compound, space group, case, method, remark, theoretical band gap [eV]
rhombohedral ScZrPSe, No. 160, -, HSE06, -, 0.00
monoclinic InBiS, No. 12, -, HSE06+D3(BJ), -, 0.80
cubic strontium hexafluorogermanate, No. 225, -, LDA, -, 6.15
Ag2SnCl6, R-3, -, DSH, -, 4.99
cubic potassium tetrathiophosphate, No. 217, -, SOGGA11-X, -, 5.83
cubic KTl2AlF6, No. 225, -, r2SCAN, -, 5.03
Ca10CuAg, I4/mmm, -1.2% biaxial strain in the (110) plane, LDA, -, 0.00
rhombohedral NaRuF6, No. 148, "(0001) in-plane biaxial strain of +1%, no out-of-plane cell relaxation", r2SCAN, -, 2.08
monoclinic CsRbLi3I5, No. 8, -, RS-DDH+SOC, -, 5.62
monoclinic GaAlBiSb, No. 9, -, r2SCAN+SOC, -, 0.00
AgInSn, I4mm, -, PBEsol, -, 0.00
rhombohedral ordered Ba0.5Ca0.5S, No. 166, -, DD-PBE0, -, 3.54
rhombohedral CrNiO3, No. 148, -, HSE06, doubtful, 1.91
monoclinic Hf3SnS8, No. 3, -, TPSS, -, 0.37
orthorhombic In2Al3As3P2, No. 44, 6 GPa, HSE06, -, 1.81
tetragonal HfTa2WO10, No. 99, -, r2SCAN0, -, 4.12